At the HSE03 level, the (100) monoclinic Ta<sub>6</sub>Nb surface in C2/m (10.3-Å-thick slab) (remark: doubtful: it includes the strain energy of another functional's geometry) shows a specific surface energy of 2.71 J/m^2.